First-principles data

Crystal	Symmetry	Theory	Formation energy per atom [eV/atom]
Fe₂Ni₁₀AsP	I4/mmm, No. 139	GGA-PBEsol	-0.20